Calculated properties

Compound & Symmetry & Method & Result \\
\hline
Y$_2$Pd$_3$ZnGa$_4$ intermetallic & P$\bar{4}$m2, tetragonal & r²SCAN & mean Bader charge (Y) 1.78 e; mean Bader charge (Pd) -1.16 e; mean Bader charge (Zn) -0.08 e; mean Bader charge (Ga) 0.00 e \\
Hf$_3$VZn$_8$ intermetallic & R3m, rhombohedral & r²SCAN & electrons per atom (filled shells, Hf 5d) 3.7; band centre from the Fermi level (filled shells, Hf 5d) -1.97 eV; electrons per atom (filled shells, V 3d) 4.0; band centre from the Fermi level (filled shells, V 3d) -1.55 eV; electrons per atom (filled shells, Zn 3d) 9.9; band centre from the Fermi level (filled shells, Zn 3d) -7.60 eV \\
GeNb$_3$Te$_6$ & Pnma, orthorhombic & r2SCAN+rVV10 & shear modulus 24.9 GPa; Young's modulus 61.3 GPa; Poisson ratio 0.23; density 6.96 g/cm³; hydrostatic bulk modulus 32.2 GPa; universal anisotropy index 3.3 \\
scandium chromium carbide (Sc$_5$Cr$_2$C$_7$) & Cmmm, orthorhombic & r²SCAN & computed band gap 0.00 eV \\